When La-doped tetragonal (P42/nmc) Hf₀.₅Zr₀.₅O₂ with La on 12.5% of cation sites and compensating vacancies on 3.12% of O sites (clamped to the polar phase's (001) plane at +2% biaxial strain, in its own lowest orientation, one quasi-random Hf14Zr14La4O62 cell) is calculated with r²SCAN+rVV10 (remark: not checked against measurements; the tetragonal cell is distorted, and is tetragonal only on average), the mean optical permittivity is 4.79.
We ran r²SCAN on Gd-doped tetragonal (P42/nmc) HfO₂ with Gd on 6.25% of cation sites and compensating vacancies on 1.56% of O sites (clamped to the polar phase's (111) plane at +3% biaxial strain, in its own lowest orientation, one quasi-random Hf30Gd2O63 cell) (remark: not checked against measurements; the tetragonal cell is distorted, and is tetragonal only on average) and found that its mean optical permittivity is 4.60.
We ran r²SCAN+rVV10 on Hf₀.₅Zr₀.₅O₂ (polar orthorhombic, No. 29) doped with Y on 6.25% of cation sites and F on 3.12% of anion sites (stress-free, one quasi-random Hf15Zr15Y2O62F2 cell) (remark: not checked against measurements) and found that its mean optical permittivity is 4.78.
We ran GGA-PBEsol on Ga-doped tetragonal (P42/nmc) Hf₀.₅Zr₀.₅O₂ with Ga on 6.25% of cation sites and compensating vacancies on 1.56% of O sites (clamped to the polar phase's (111) plane at -3% biaxial strain, in its own lowest orientation, one quasi-random Hf15Zr15Ga2O63 cell) (remark: not checked against measurements; the tetragonal cell is distorted, and is tetragonal only on average) and found that its mean optical permittivity is 5.14.
When tetragonal (P42/nmc) ZrO2 with Sn on 25% of the cation sites (stress-free, one quasi-random Zr24Sn8O64 cell) is calculated with r²SCAN (remark: not checked against measurements; the tetragonal cell is distorted, and is tetragonal only on average), the mean optical permittivity is 4.85.
We ran DFT-LDA on t-ZrO₂ (space group P42/nmc) with uncompensated vacancies on 4.69% of the O sublattice (stress-free, Zr32O61 cell) (remark: not checked against measurements) and found that its mean optical permittivity is 6.72.
We ran HSE on Sr-doped tetragonal (P42/nmc) ZrO₂ with Sr on 9.38% of cation sites and compensating vacancies on 4.69% of O sites (stress-free, one quasi-random Zr29Sr3O61 cell) (remark: not checked against measurements; the tetragonal cell is distorted, and is tetragonal only on average; the cell is held, and may deform if free; nearer to cubic than to tetragonal) and found that its mean optical permittivity is 4.54.
We ran r²SCAN+rVV10 on Sr-doped tetragonal (P42/nmc) Hf₀.₅Zr₀.₅O₂ with Sr on 3.12% of cation sites and compensating vacancies on 1.56% of O sites (stress-free, one quasi-random Zr16Hf15SrO63 cell) (remark: not checked against measurements; the tetragonal cell is distorted, and is tetragonal only on average; the atoms moved further after the cell was relaxed, which leaves some stress) and found that its mean optical permittivity is 4.86.
When monoclinic (P21/c) ZrO2 with Ce on 6.25% of the cation sites, with the dopants filling adjacent cation planes in turn, normal to the polar phase's c axis (stress-free, Zr30Ce2O64 cell) is calculated with HSE (remark: not checked against measurements), the mean optical permittivity is 4.57.
When Gd-doped tetragonal (P42/nmc) HfO₂ with Gd on 12.5% of cation sites and compensating vacancies on 3.12% of O sites (clamped to the polar phase's (001) plane at -2% biaxial strain, in its own lowest orientation, one quasi-random Hf28Gd4O62 cell) is calculated with r²SCAN (remark: not checked against measurements; the tetragonal cell is distorted, and is tetragonal only on average), the mean optical permittivity is 4.64.
When Ti-substituted HfO₂ with the tetragonal P42/nmc structure and an Ti cation fraction of 6.25% (clamped to the polar phase's (111) plane at -1% biaxial strain, in its own lowest orientation, one quasi-random Hf30Ti2O64 cell) is calculated with GGA-PBEsol (remark: not checked against measurements; the tetragonal cell is distorted, and is tetragonal only on average), the mean optical permittivity is 5.21.
We ran r²SCAN on Y–Si co-doped polar o-phase HfO₂ (Pca2_1) with Y on 6.25% and Si on 3.12% of cation sites, compensated by vacancies on 1.56% of O sites (stress-free, one quasi-random Hf29Y2SiO63 cell) (remark: not checked against measurements) and found that its mean optical permittivity is 4.59.
When tetragonal (P42/nmc) ZrO2 with Ga on 3.12% of the cation sites, Sc on 3.12% of the cation sites and compensating vacancies on 1.56% of the O sites (stress-free, one quasi-random Zr30GaScO63 cell) is calculated with DFT-LDA (remark: not checked against measurements), the mean optical permittivity is 5.53.
When Ga-doped tetragonal (P42/nmc) ZrO₂ with Ga on 6.25% of cation sites and compensating vacancies on 1.56% of O sites (stress-free, one quasi-random Zr30Ga2O63 cell) is calculated with r²SCAN (remark: not checked against measurements), the mean optical permittivity is 5.00.
When Sn-substituted Hf₀.₅Zr₀.₅O₂ with the tetragonal P42/nmc structure and an Sn cation fraction of 37.5% (stress-free, one quasi-random Sn12Hf10Zr10O64 cell) is calculated with DFT-LDA (remark: not checked against measurements; the cell is held, and may deform if free), the mean optical permittivity is 5.19.
We ran HSE on monoclinic P21/c Hf₀.₅Zr₀.₅O₂ with 3.12% cation-site Be doping and 1.56% of O sites vacant for charge compensation (stress-free, one quasi-random Zr16Hf15BeO63 cell) (remark: not checked against measurements) and found that its mean optical permittivity is 4.33.
We ran r²SCAN on (La, Ta)-codoped t-HfO₂ (P42/nmc) with dopants on 12.5% and 12.5% of cation sites, respectively (stress-free, one quasi-random Hf24La4Ta4O64 cell) (remark: not checked against measurements; the tetragonal cell is distorted, and is tetragonal only on average) and found that its mean optical permittivity is 4.75.
When tetragonal (P42/nmc) Hf0.5Zr0.5O2 with Te on 12.5% of the cation sites (stress-free, one quasi-random Hf14Zr14Te4O64 cell) is calculated with r²SCAN+rVV10 (remark: not checked against measurements; the tetragonal cell is distorted, and is tetragonal only on average; the cell is held, and may deform if free), the mean optical permittivity is 5.12.
We ran r²SCAN+rVV10 on Gd-Ta co-doped m-Hf₀.₅Zr₀.₅O₂ (P21/c), 6.25 cat% Gd and 6.25 cat% Ta (stress-free, one quasi-random Hf14Zr14Gd2Ta2O64 cell) (remark: not checked against measurements) and found that its mean optical permittivity is 4.77.
We ran r²SCAN on Al-V co-doped m-HfO₂ (P21/c), 6.25 cat% Al and 6.25 cat% V (stress-free, one quasi-random Hf28Al2V2O64 cell) (remark: not checked against measurements) and found that its mean optical permittivity is 4.70.
When Si-substituted Hf₀.₅Zr₀.₅O₂ with the tetragonal P42/nmc structure and an Si cation fraction of 6.25% (clamped to the polar phase's (111) plane at -1% biaxial strain, in its own lowest orientation, one quasi-random Hf15Zr15Si2O64 cell) is calculated with DFT-LDA (remark: not checked against measurements; the tetragonal cell is distorted, and is tetragonal only on average), the mean optical permittivity is 5.21.
We ran r²SCAN on tetragonal P42/nmc Hf₀.₅Zr₀.₅O₂ co-doped with V on 6.25% of cation sites and N on 3.12% of anion sites (stress-free, one quasi-random Hf15Zr15V2O62N2 cell) (remark: not checked against measurements; the tetragonal cell is distorted, and is tetragonal only on average; the cell is held, and may deform if free; the atoms moved further after the cell was relaxed, which leaves some stress) and found that its mean optical permittivity is 5.08.
We ran r²SCAN+rVV10 on lanthanum and cerium co-doped monoclinic Hf₀.₅Zr₀.₅O₂ (P21/c) on 6.25% and 3.12% of cation sites respectively, with 1.56% of O sites vacant for charge compensation (stress-free, one quasi-random Zr15Hf14La2CeO63 cell) (remark: not checked against measurements) and found that its mean optical permittivity is 4.81.
We ran DFT-LDA on tetragonal (P42/nmc) ZrO2 with Gd on 12.5% of the cation sites and Ta on 12.5% of the cation sites (stress-free, one quasi-random Zr24Gd4Ta4O64 cell) (remark: not checked against measurements) and found that its mean optical permittivity is 5.51.